Simulation summary

- AsAlN2 (P3m1): DFT (r2SCAN) (remark: doubtful: it includes the strain energy of another functional's geometry) E_f -0.25 eV/atom
- BAlP2 (P3m1): PET-OMat-S (machine-learned potential) volume 16.1 Å^3/atom
- HfZrVN3 (P3m1), -1.6% isotropic strain within the (0001) plane: DFT (r2SCAN) (remark: doubtful) a-axis lattice constant 3.105 angstrom, unit cell dimension c 7.623 angstrom, density 9.465 g/cc, ⟨dNN⟩ 2.167 angstrom, shortest Zr–X distance (X in the first shell) 2.231 angstrom, maximum first-shell Zr–neighbour separation r_max 2.291 angstrom
- ZnCdTe2 (P-4m2): PBE0 calculated lowest direct bandgap 2.622 eV
- Al2SeS (R3m): DFT (LDA) harmonic mean of the directional hole effective masses 0.459 m_e, Voigt–Reuss–Hill shear modulus 19.84 GPa, Hill Young's modulus EH 49.78 GPa, C11 109.0 GPa, C12 28.17 GPa
- HfNbV2O8 (P2/m): DFT (LDA) E_f -3.06 eV/atom
- NiCu (Cmmm), at 3 gigapascals: DFT-PBE maximum first-shell Ni–neighbour separation r_max 2.930 angstrom, volume change -1.685 %
- Sn2GeSiO8 (I-4), +0.75% isotropic strain within the (100) plane: PBEsol+D3 (remark: doubtful) harmonic mean of the directional hole effective masses 8.551 m_e
- GaSbSe3, isolated sheet: DFT-PBEsol calculated energy gap 0.00 eV
- Pb2MnHgO4 (P4/mmm), at 2.5 GPa: DFT-PBE volume change -8.347 %
- AgCd2AlS4 (Pmn21): DFT-PBEsol volume 22.7 Å^3/atom
- ordered Ga0.5Al0.5N (R-3m), -2% isotropic strain within the (0001) plane: DFT-PBEsol strain-induced change in total energy 15.20 meV per atom, mean in-plane stress (negative in compression) -14.09 GPa
- TiSnTaS6, isolated sheet, +3.6% equibiaxial in-plane strain: DFT-PBEsol calculated energy gap 0.00 eV
- MoSe2, isolated sheet: hybrid DFT (HSE06) ionisation energy 5.71 eV
- YScInN3 (P3m1), -3% isotropic strain within the (0001) plane: DFT (r2SCAN) calculated energy gap 1.30 eV
- Ti2CoCu (P4/mmm), -0.5% isotropic strain within the (100) plane: DFT-PBEsol (remark: doubtful) total magnetic moment per atom 0.07 μB/atom